Simulation summary

When B20 CoSi [P213] is calculated with PBEsol+DMFT, the largest screened d-shell local moment in the paramagnetic phase is 0.073 μB and the largest unscreened (instantaneous) d-shell local moment is 1.273 μB.